Compound  Symmetry  Functional  Formation energy [eV/atom]
Sn₃InAg₂  Fmm2  HSE06  0.04